Computed values

Compound  System  Method  Remark  E(+2/+1) − EV, with EV of amorphous InGaZn₄O₇ [eV]
C_O with added H near the a-Al₂O₃/a-InGaZn₄O₇ interface  1.9 Å into the amorphous InGaZn4O7 from interface 1  HISS  one site in one model; a metastable level in HSE06; the passivant doesn't stay bonded at the defect; its depth differs with its charge; the same calculation in HSE06 missed its lab check  2.20